SevenNet-l3i5 (machine-learned potential) predicts that tetragonal BaZn2Si2 in I4/mmm has a formation energy per atom of -0.31 eV per atom.

DFT-HSE06 predicts that tetragonal Ag2ZnSiTe4 in I-4 has a formation energy per atom of -0.30 eV per atom.